First-principles data

Formula	System	Functional	Remark	Energy relative to AbA BcB stacking [meV per unit cell]	Interlayer spacing between the facing atomic planes [Å]	Electrostatic potential step (vacuum above minus below) [mV]
bilayer of WSSe (S-W-Se from the bottom) on MoSSe (S-Mo-Se from the bottom) with its upper layer shifted 5/12 of the cell's long diagonal from AbA AbA stacking	sites lettered from the bottom, anions in capitals, strained to a common lattice, AbA BcB is at 1/3	r2SCAN+rVV10	not checked against measurements	8.97	3.247	1380.3